Relaxed structures from a DFT study of an O vacancy near the interface of amorphous La2O3 on amorphous SiO2

They can include metastable forms and reference structures, such as a clean host or a free molecule. Learned potentials proposed many of the starting structures, and made any amorphous part.

A periodic cell (La72O247Si70, charge +2), relaxed in HSE06:
389
Lattice="11 11 0 -11 11 0 0 0 26.0342" pbc="T T T"
O 1.348 5.446 -0.002
La -6.168 10.527 0.01
Si 1.386 3.869 0.126
O 4.613 5.797 0.061
Si 1.382 14.904 0.073
O 0.977 19.238 0.247
O 5.745 8.139 0.277
O -5.351 8.178 0.264
O 1.018 8.202 0.338
La -9.674 11.85 0.49
La 1.366 11.852 0.455
O 7.454 10.751 0.569
O -3.589 10.886 0.588
La -2.238 3.039 0.768
O -1.016 11.449 0.817
La -2.198 14.049 0.756
O 2.766 14.378 0.822
O 0.137 3.197 0.901
O 2.754 3.357 0.913
La -0.67 6.555 0.91
O 10.003 11.388 0.868
O 0.174 14.256 0.94
La -0.617 17.537 0.865
O 3.159 10.604 1.039
O -8.032 10.388 1.109
La 2.809 6.978 1.439
La 2.87 18.299 1.381
O -4.849 14.292 1.549
O 6.043 14.457 1.542
O -2.129 4.98 2.245
O -2.183 15.987 2.246
O -5.67 10.781 2.327
La -3.877 9.121 2.442
O 5.512 10.7 2.422
O -1.666 8.334 2.541
O -1.514 19.313 2.521
O 0.848 6.321 2.638
La 7.227 9.017 2.555
O 1.009 17.329 2.565
La -4.459 5.482 2.742
O -2.307 13.067 2.845
O 8.528 13.053 2.831
O 1.239 11.582 2.949
La -4.505 16.309 2.853
O 4.189 16.893 2.904
O 4.102 5.605 3.016
O -9.661 11.978 3.024
La 2.751 15.141 3.213
O 3.105 8.36 3.279
La -0.973 11.029 3.264
La 10.062 10.996 3.315
La -4.558 12.626 3.266
La 6.277 12.77 3.311
La 2.753 3.728 3.421
O -7.989 8.449 3.387
La 3.315 10.617 3.362
La -7.815 10.7 3.509
O 6.394 7.415 4.074
O -4.582 7.605 4.052
O 3.716 13.254 4.124
La 0.008 18.5 4.246
La -1.461 3.835 4.256
La -0.224 7.465 4.336
O -3.342 10.585 4.261
O -6.734 13.212 4.294
La -1.369 14.869 4.255
O -4.116 4.158 4.473
O 7.998 10.109 4.514
O -4.069 14.807 4.549
O 1.013 14.92 4.732
O 0.951 3.666 4.886
O 0.295 20.741 4.851
O -0.963 1.601 5.036
La -6.942 7.206 4.97
La 3.959 7.154 4.971
O -0.609 12.671 4.987
O -0.583 9.606 5.266
La 1.656 12.741 5.453
O 6.336 12.566 5.577
O 3.624 15.97 5.598
O -1.222 16.837 5.624
O 3.54 4.907 5.686
O -1.187 5.761 5.67
La 1.129 1.469 5.853
O 2.843 10.653 5.878
O 1.641 7.382 5.958
La -3.594 8.665 6.04
O 1.747 18.314 5.991
O -8.085 10.733 6.102
La 7.404 8.439 6.159
La -5.726 14.604 6.211
La 5.381 14.585 6.213
La 8.34 11.93 6.425
La -2.059 11.787 6.472
La 1.37 5.143 6.77
O -5.722 8.237 6.84
La 1.507 16.139 6.782
O 5.193 8.152 6.882
La 1.205 9.495 6.98
La 1.293 20.351 7.025
O -3.776 10.529 7.407
O -2.212 13.927 7.496
O -2.344 3.054 7.562
O 7.289 10.259 7.635
O 1.591 13.742 7.6
O 1.442 2.807 7.715
O 10.622 11.129 7.681
La -2.307 5.61 7.845
La -6.211 10.396 7.84
La 4.794 10.419 7.764
La -2.19 16.569 7.827
O -2.424 7.918 7.922
O -0.453 11.091 7.934
O -2.162 18.881 7.936
O -4.718 15.911 7.979
O -4.757 4.912 8.081
O -5.96 13.031 8.06
O 5.039 12.957 8.236
O -0.137 5.256 8.6
O 2.718 9.774 8.646
O -0.059 16.154 8.593
O -8.159 9.359 8.674
O 2.878 5.38 8.806
O 2.919 16.354 8.845
La -6.185 6.845 9.103
La 4.789 6.759 9.071
La -0.36 13.684 9.099
La -0.481 2.818 9.154
La 9.329 9.847 9.197
La -3.92 13.804 9.175
La -1.771 9.684 9.316
La -7.845 13.928 9.293
La 3.207 13.883 9.325
La 7.002 13.892 9.271
O -5.637 9.112 9.772
O 5.109 9.126 9.808
O 8.892 12.329 10.039
O -2.468 4.489 10.137
O -2.095 12.33 10.054
O -2.493 15.453 10.073
La 1.14 6.033 10.451
O -0.071 8.506 10.541
La 1.237 16.925 10.452
O 0.183 19.828 10.565
O 1.144 3.647 10.669
O -8.433 12.15 10.72
O 1.177 14.586 10.66
O 2.648 12.163 10.841
La -8.416 9.718 10.892
La 2.847 9.78 10.88
O 6.1 6.564 11.084
O 3.165 7.211 11.11
O 3.194 18.233 11.131
O -4.905 6.574 11.155
O 8.461 9.813 11.42
O -6.865 14.744 11.431
O -2.574 9.819 11.5
O -4.515 13.323 11.476
O 4.167 14.755 11.483
O 6.514 13.339 11.57
La 6.363 8.832 11.689
La -4.693 8.856 11.778
La -2.991 5.333 12.134
La -3.007 16.313 12.062
La -2.466 12.16 12.237
La 8.537 12.15 12.242
Si -5.648 14.107 12.313
O 4.832 10.494 12.437
Si 5.373 14.128 12.388
La 1.997 2.533 12.473
O -6.329 10.443 12.452
La 2.024 13.532 12.526
O -0.332 6.219 12.638
O -0.332 17.265 12.579
La -0.76 8.716 12.722
La -0.757 19.759 12.679
La 4.239 6.049 12.775
La 4.265 17.061 12.799
O 0.039 12.47 13.001
O 0.047 1.467 13.058
O -9.514 9.705 13.119
O 1.534 9.681 13.052
O -5.027 15.379 13.085
O 1.919 16.024 13.11
O 1.941 4.993 13.172
O -2.18 14.381 13.223
O 5.989 15.399 13.159
O -2.171 3.365 13.254
O -6.435 13.03 13.294
O -2.839 18.566 13.331
O -2.825 7.552 13.393
O 4.584 13.05 13.363
Si -6.343 11.436 13.696
Si 4.731 11.448 13.71
Si 0.581 5.58 13.822
Si 0.567 16.623 13.771
O -5.318 7.635 13.94
O 5.671 7.659 13.854
O -1.482 10.711 13.994
O 9.499 10.705 13.995
Si -0.384 11.799 14.427
Si -0.407 0.786 14.47
Si -8.989 10.2 14.55
Si 2.038 10.177 14.491
O -7.739 11.249 14.506
O 3.319 11.184 14.464
Si -3.867 7.719 14.637
Si 7.115 7.721 14.574
O -4.97 11.287 14.582
O 6.083 11.327 14.624
O -0.261 15.518 14.631
Si -1.549 3.491 14.731
O -0.242 4.47 14.68
Si -1.546 14.51 14.694
O 0.975 17.831 14.839
O 0.969 6.8 14.883
O 0.872 11.085 15.198
O -1.082 2.037 15.305
O 2.502 8.871 15.344
O -10.178 11.062 15.275
O -1.039 13.065 15.258
O 3.529 6.33 15.403
O -8.472 8.885 15.358
O 7.331 9.137 15.352
O -3.648 9.159 15.368
O 3.518 17.324 15.392
O -2.704 4.121 15.698
Si 2.233 7.337 15.733
O -2.71 15.104 15.672
O -3.583 17.583 15.69
Si 2.232 18.347 15.714
O -3.547 6.61 15.776
Si -4.306 10.532 15.872
Si 6.71 10.514 15.895
O -5.342 15.755 16.168
O 5.674 15.779 16.183
Si -3.732 5.146 16.408
Si -3.747 16.135 16.363
Si 4.245 5.402 16.592
O -3.201 11.471 16.595
Si 4.256 16.422 16.589
O 7.828 11.399 16.668
O -5.496 10.242 16.923
O 5.489 10.235 16.914
O 3.13 4.29 16.962
O 3.156 15.299 16.966
O 2.098 7.311 17.346
O 2.084 18.314 17.326
O 0.998 13.9 17.712
O 0.982 2.886 17.752
O 4.491 6.405 17.835
O 4.493 17.447 17.814
O -3.384 5.151 18.001
Si -2.7 12.168 17.963
Si 8.301 12.151 18.017
O -3.384 16.164 17.953
O -1.093 1.333 18.133
O -1.094 12.358 18.055
Si 2.395 3.53 18.187
O -3.417 13.601 18.189
O 7.588 13.593 18.19
Si 2.411 14.525 18.174
Si 3.345 7.419 18.394
Si 3.334 18.445 18.369
O -7.097 8.93 18.492
O 3.924 8.901 18.506
Si -5.803 9.878 18.459
Si 5.199 9.87 18.453
O -7.58 13.373 18.64
O 3.422 13.352 18.615
Si -0.228 13.558 18.718
Si -0.23 2.545 18.778
O -1.223 3.82 18.947
Si -2.842 3.93 18.918
O -1.212 14.841 18.878
Si -2.83 14.952 18.876
O -4.501 9.139 19.123
O 6.525 9.145 19.082
O -3.113 11.3 19.242
O -6.153 11.231 19.273
O 4.838 11.213 19.28
O 7.851 11.341 19.326
O 1.988 4.538 19.397
O 2.006 15.518 19.397
O 2.887 6.934 19.837
Si -7.209 12.316 19.799
Si 3.778 12.306 19.789
O 2.873 17.944 19.804
Si -3.374 9.924 19.997
Si 7.626 9.914 19.997
O 0.394 2.175 20.236
O 9.083 9.229 20.201
O 0.373 13.171 20.179
O -1.939 9.207 20.251
O -8.537 11.552 20.308
O 2.443 11.551 20.292
O -3.358 4.047 20.448
O -3.32 15.093 20.41
Si 2.521 5.537 20.544
Si 2.552 16.541 20.517
O -6.56 13.184 21.008
O 4.414 13.191 20.994
O 3.841 4.824 21.13
Si -9.867 12.022 21.11
Si 1.103 12.031 21.077
O 3.909 15.859 21.062
O 0.369 19.221 21.143
O 0.366 8.238 21.221
O 0.05 10.824 21.168
O 0.082 21.814 21.192
Si -0.723 9.426 21.324
Si -0.707 20.417 21.284
O 6.89 10.149 21.408
O -4.091 10.263 21.398
O 1.5 5.953 21.74
O 1.542 16.958 21.725
Si -6.566 14.54 21.878
Si 4.409 14.556 21.852
Si -3.54 3.83 22.031
Si -3.508 14.856 21.987
O -8.095 8.14 22.179
Si 1.387 18.521 22.191
Si 1.373 7.504 22.256
O 2.906 8.091 22.251
O 5.882 14.85 22.412
O -5.085 14.902 22.357
O -9.331 12.569 22.546
O 1.612 12.589 22.512
O -2.959 13.407 22.495
O 8.036 13.396 22.552
O -1.423 20.388 22.719
O -1.418 9.426 22.771
O -2.816 16.032 22.834
O -2.875 5.031 22.866
Si 6.367 10.076 22.893
Si -4.661 10.169 22.868
O -6.217 9.761 23.013
O 4.816 9.677 23.098
O -7.417 14.3 23.242
O 3.47 14.39 23.163
Si -7.094 8.444 23.386
Si 3.913 8.37 23.461
O 6.449 11.52 23.622
O -4.607 11.609 23.604
O 7.223 9.004 23.741
O -3.819 9.091 23.724
Si 2.452 13.229 23.748
O 0.871 18.84 23.687
O -6.062 7.279 23.789
O 0.875 7.782 23.767
Si -8.502 13.186 23.798
O 4.924 7.184 23.859
Si -2.246 8.751 23.947
Si -3.423 12.707 23.891
Si 7.587 12.659 23.933
Si -2.19 19.704 23.931
O -2.026 7.173 24.046
O -1.939 18.134 24.052
Si -2.715 5.727 24.313
Si -2.652 16.694 24.295
O -2.185 11.91 24.585
O 8.851 11.907 24.637
O 1.431 2.999 24.724
O -10.019 10.413 24.72
O 3.39 12.38 24.744
O 1.363 14.004 24.691
O 3.09 8.71 24.825
O -7.93 8.776 24.752
O 0.996 10.347 24.772
O -7.609 12.318 24.838
O -3.987 13.768 24.938
Si 1.365 19.896 24.873
O -4.16 6.016 25.04
Si 1.394 8.837 24.95
O 6.975 13.679 24.994
O -4.088 16.987 25.023
Si -5.507 6.909 25.291
Si 5.57 6.86 25.338
O 9.271 9.334 25.338
O -1.746 15.925 25.341
O -1.818 4.964 25.371
O -1.826 9.357 25.381
La -6.102 14.543 25.721
La 4.855 14.603 25.66
Si 8.889 10.821 25.897
Si -2.158 10.88 25.885
La 5.012 10.481 26.022
O 1.354 16.479 25.971
O 4.477 16.874 25.983

A periodic cell (La72O247Si70, charge +1, net moment 1 μB), relaxed in HSE06:
389
Lattice="11 11 0 -11 11 0 0 0 26.0342" pbc="T T T"
O 4.6 5.781 0.039
La -6.138 10.519 0.038
Si 1.392 3.851 0.11
Si 1.367 14.887 0.073
O 5.716 8.129 0.266
O -5.356 8.164 0.255
O 0.997 8.178 0.332
O 0.978 19.23 0.251
La -9.666 11.834 0.504
La 1.36 11.843 0.464
O 7.444 10.743 0.555
O -3.591 10.856 0.563
La -2.242 3.002 0.774
O -1.024 11.429 0.833
La -2.227 14.042 0.787
O 2.753 14.365 0.822
O 0.133 3.2 0.888
O 2.751 3.327 0.902
La -0.664 6.489 0.906
O 9.992 11.39 0.858
O 0.159 14.234 0.933
La -0.61 17.516 0.884
O 3.135 10.554 1.043
O -8.009 10.377 1.12
La 2.815 6.984 1.423
La 2.876 18.316 1.398
O 6.027 14.448 1.547
O -4.819 14.311 1.552
O -2.132 4.925 2.235
O -2.148 15.994 2.252
La -3.824 9.095 2.438
O 5.492 10.696 2.417
O -5.637 10.75 2.364
O -1.656 8.19 2.499
O -1.496 19.336 2.548
O 0.895 6.227 2.618
La 7.235 9.033 2.568
O 1.026 17.321 2.567
La -4.448 5.476 2.748
O 8.512 13.021 2.835
La -4.508 16.342 2.826
O 1.266 11.627 2.948
O -2.325 13.072 2.885
O 4.196 16.903 2.899
O 4.106 5.642 2.987
O -9.694 11.925 3.001
La 2.756 15.143 3.22
O 3.028 8.342 3.305
La -0.943 11.04 3.293
La 10.062 10.98 3.316
La 6.257 12.765 3.323
La 2.734 3.78 3.413
O -8.027 8.454 3.411
La 3.299 10.59 3.374
La -4.566 12.608 3.351
La -7.797 10.719 3.522
O -4.57 7.587 4.041
O 6.38 7.464 4.066
O 3.736 13.272 4.142
O -6.803 13.222 4.196
La -1.461 3.819 4.259
La -0.152 7.423 4.303
O -3.239 10.481 4.257
La -1.38 14.896 4.268
La 0.052 18.519 4.261
O -4.125 4.149 4.478
O 7.979 10.117 4.523
O -4.073 14.977 4.544
O 1.015 14.913 4.731
O 0.935 3.654 4.894
O 0.276 20.747 4.901
O -0.966 1.591 5.036
La 3.961 7.131 4.973
La -6.928 7.218 4.971
O -0.622 12.664 5.011
O -0.422 9.563 5.152
La 1.639 12.733 5.454
O -1.183 5.746 5.649
O 6.327 12.564 5.587
O 3.621 15.988 5.59
O -1.151 16.847 5.645
O 3.543 4.878 5.652
La 1.131 1.471 5.849
O 2.848 10.649 5.878
O 1.665 7.363 5.992
La -3.556 8.631 6.027
O 1.771 18.335 6.027
O -8.08 10.748 6.092
La 7.394 8.44 6.164
La -5.681 14.539 6.193
La 5.359 14.579 6.21
La -2.228 11.895 6.429
La 8.333 11.925 6.419
La 1.394 5.125 6.776
O -5.691 8.24 6.825
La 1.499 16.145 6.776
O 5.188 8.141 6.889
La 1.174 9.498 6.965
La 1.322 20.375 7.05
O -3.632 10.424 7.532
O -2.183 13.993 7.536
O -2.339 3.041 7.566
O 7.283 10.26 7.636
O 1.617 13.741 7.589
O 1.454 2.793 7.72
O 10.628 11.154 7.711
La -2.289 5.59 7.824
La -6.147 10.426 7.817
La 4.771 10.418 7.753
La -2.173 16.576 7.846
O -2.338 7.885 7.864
O -0.522 11.139 7.897
O -2.165 18.891 7.941
O -4.732 15.908 7.991
O -4.761 4.911 8.075
O -5.976 13.024 8.165
O 5.041 12.956 8.239
O -0.134 5.226 8.591
O 2.695 9.819 8.635
O -0.048 16.154 8.601
O -8.102 9.431 8.681
O 2.875 5.376 8.812
O 2.923 16.347 8.847
La -0.471 2.792 9.149
La 4.79 6.738 9.055
La -6.172 6.849 9.093
La -0.345 13.616 9.054
La -1.839 9.725 9.241
La 9.321 9.858 9.192
La -3.934 13.858 9.2
La -7.848 13.924 9.315
La 3.212 13.879 9.327
La 7.003 13.896 9.268
O -5.561 9.09 9.739
O 5.084 9.119 9.802
O 8.881 12.329 10.049
O -2.477 4.493 10.14
O -2.107 12.37 10.062
O -2.535 15.532 10.097
La 1.116 6.046 10.441
La 1.239 16.893 10.449
O -0.04 8.488 10.533
O 0.187 19.868 10.559
O 1.117 3.653 10.689
O 1.175 14.566 10.651
O -8.466 12.156 10.758
O 2.643 12.158 10.843
La -8.436 9.738 10.892
La 2.819 9.764 10.863
O 6.071 6.566 11.098
O 3.141 7.215 11.111
O 3.198 18.244 11.12
O -4.909 6.564 11.157
O 8.449 9.811 11.42
O -2.579 9.832 11.477
O -4.52 13.347 11.501
O -6.879 14.751 11.456
O 4.158 14.756 11.491
O 6.505 13.342 11.571
La 6.343 8.833 11.677
La -4.687 8.858 11.765
La -2.996 5.33 12.131
La -3.027 16.325 12.091
La 8.523 12.145 12.244
La -2.476 12.162 12.234
Si -5.66 14.117 12.339
O -6.33 10.449 12.439
O 4.821 10.492 12.438
Si 5.365 14.129 12.393
La 1.972 2.55 12.489
La 2.014 13.524 12.518
O -0.342 6.221 12.647
O -0.341 17.273 12.587
La -0.762 8.724 12.675
La -0.766 19.762 12.669
La 4.219 6.058 12.769
La 4.262 17.068 12.785
O 0.029 12.466 13.003
O 0.029 1.452 13.059
O -9.523 9.687 13.131
O 1.528 9.682 13.053
O -5.049 15.387 13.12
O 1.91 16.026 13.104
O 1.934 5.001 13.188
O -2.187 14.379 13.23
O 5.981 15.398 13.166
O -2.181 3.357 13.259
O -6.444 13.028 13.311
O -2.849 18.578 13.338
O -2.834 7.559 13.379
O 4.577 13.047 13.367
Si -6.348 11.431 13.691
Si 4.721 11.445 13.709
Si 0.569 5.584 13.829
Si 0.561 16.622 13.771
O -5.325 7.636 13.942
O 5.659 7.668 13.859
O -1.494 10.708 13.994
O 9.488 10.692 14.008
Si -0.395 11.793 14.427
Si -0.417 0.775 14.473
Si 2.029 10.174 14.493
O -7.739 11.229 14.508
O 3.315 11.178 14.472
Si -3.87 7.717 14.627
Si 7.102 7.726 14.577
Si -8.995 10.19 14.556
O -4.973 11.274 14.575
O 6.076 11.324 14.624
O -0.264 15.514 14.633
Si -1.555 3.482 14.732
O -0.249 4.462 14.681
Si -1.55 14.505 14.697
O 0.971 17.821 14.849
O 0.955 6.793 14.904
O 0.863 11.083 15.201
O -1.087 2.029 15.31
O -10.181 11.06 15.278
O -1.043 13.061 15.264
O 3.523 6.331 15.411
O -8.481 8.879 15.374
O 2.489 8.868 15.35
O -3.65 9.149 15.376
O 7.32 9.133 15.372
O 3.515 17.318 15.396
O -2.707 4.108 15.705
Si 2.223 7.335 15.74
O -2.711 15.103 15.679
O -3.595 17.578 15.687
Si 2.228 18.338 15.72
O -3.544 6.599 15.76
Si -4.311 10.524 15.867
Si 6.697 10.513 15.898
O -5.347 15.747 16.178
O 5.673 15.772 16.187
Si -3.733 5.141 16.404
Si -3.753 16.132 16.364
Si 4.24 5.398 16.593
O -3.211 11.466 16.596
Si 4.254 16.414 16.588
O 7.813 11.395 16.679
O -5.504 10.235 16.917
O 5.469 10.24 16.912
O 3.122 4.287 16.963
O 3.154 15.291 16.968
O 2.081 18.299 17.334
O 2.093 7.308 17.355
O 0.998 13.887 17.715
O 0.976 2.877 17.756
O 4.487 6.397 17.84
O 4.493 17.436 17.816
O -3.384 5.15 17.998
Si 8.292 12.147 18.025
Si -2.707 12.163 17.962
O -3.385 16.162 17.955
O -1.101 1.327 18.139
O -1.1 12.349 18.057
Si 2.39 3.523 18.187
O -3.42 13.599 18.189
O 7.581 13.591 18.192
Si 2.407 14.518 18.176
Si 3.342 7.411 18.4
Si 3.334 18.434 18.372
O -7.099 8.919 18.492
O 3.922 8.892 18.515
Si -5.807 9.87 18.452
Si 5.193 9.866 18.451
O 3.419 13.348 18.621
O -7.582 13.368 18.636
Si -0.232 13.548 18.718
Si -0.235 2.537 18.783
Si -2.847 3.928 18.917
O -1.211 14.835 18.873
Si -2.83 14.949 18.875
O -1.227 3.813 18.951
O -4.503 9.133 19.113
O 6.527 9.144 19.066
O -3.122 11.297 19.243
O -6.156 11.223 19.267
O 4.832 11.205 19.284
O 7.844 11.342 19.339
O 1.983 4.529 19.398
O 1.997 15.515 19.395
O 2.888 6.921 19.843
Si -7.213 12.307 19.793
Si 3.771 12.296 19.792
O 2.878 17.933 19.809
Si -3.378 9.916 19.99
Si 7.62 9.907 19.994
O 0.39 2.166 20.241
O -1.941 9.2 20.234
O 9.079 9.223 20.195
O 0.365 13.161 20.181
O -8.544 11.541 20.292
O 2.433 11.54 20.286
O -3.366 4.044 20.445
O -3.312 15.087 20.411
Si 2.517 5.524 20.548
Si 2.545 16.532 20.52
O -6.565 13.171 21.004
O 4.406 13.175 21.001
O 3.833 4.807 21.136
Si -9.866 12.009 21.108
Si 1.096 12.018 21.077
O 3.895 15.84 21.066
O 0.36 19.211 21.143
O 0.36 8.224 21.205
O 0.043 10.811 21.168
O 0.08 21.802 21.188
Si -0.729 9.411 21.314
Si -0.714 20.409 21.283
O 6.875 10.12 21.403
O -4.091 10.243 21.395
O 1.492 5.943 21.739
O 1.536 16.952 21.725
Si -6.568 14.523 21.881
Si 4.399 14.54 21.858
Si -3.549 3.824 22.027
Si -3.505 14.845 21.988
O -8.103 8.139 22.177
O 2.893 8.087 22.244
Si 1.381 18.515 22.195
Si 1.363 7.496 22.25
O -5.084 14.889 22.346
O 5.874 14.841 22.407
O -9.319 12.544 22.541
O 1.61 12.572 22.511
O -2.954 13.397 22.494
O 8.028 13.391 22.547
O -1.434 20.381 22.715
O -1.431 9.398 22.756
O -2.817 16.02 22.838
O -2.886 5.029 22.856
Si 6.356 10.062 22.892
Si -4.66 10.155 22.867
O -6.218 9.754 23.003
O 4.804 9.668 23.097
O -7.413 14.277 23.244
O 3.466 14.37 23.17
Si -7.1 8.443 23.385
Si 3.899 8.361 23.458
O 6.439 11.512 23.604
O -4.595 11.596 23.598
O 7.216 8.995 23.742
O -3.822 9.075 23.723
O 0.865 18.835 23.689
O 4.913 7.174 23.844
O -6.07 7.272 23.779
O 0.856 7.778 23.756
Si -8.493 13.157 23.801
Si 2.446 13.208 23.754
Si -2.249 8.733 23.946
Si 7.576 12.648 23.927
Si -3.415 12.697 23.893
Si -2.197 19.694 23.93
O -1.942 18.124 24.041
O -2.036 7.155 24.057
Si -2.732 5.709 24.313
Si -2.656 16.687 24.3
O -2.173 11.904 24.584
O 8.84 11.892 24.622
O 1.429 2.965 24.716
O -7.934 8.772 24.749
O -10.024 10.404 24.724
O 3.381 12.357 24.75
O 1.355 13.984 24.69
O 3.071 8.693 24.82
O 0.984 10.337 24.776
O -7.6 12.29 24.838
O -3.987 13.754 24.938
Si 1.363 19.888 24.877
O -4.18 5.994 25.031
Si 1.375 8.823 24.951
O 6.961 13.663 24.991
O -4.094 16.991 25.016
Si 5.554 6.849 25.326
Si -5.522 6.898 25.284
O 9.267 9.323 25.335
O -1.84 4.931 25.361
O -1.814 9.35 25.368
O -1.76 15.918 25.354
La 4.847 14.599 25.673
La -6.096 14.522 25.755
Si 8.882 10.813 25.889
Si -2.153 10.868 25.879
O 1.371 5.426 25.993
La 4.995 10.47 26.031
O 1.334 16.46 25.963
O 4.455 16.869 25.971
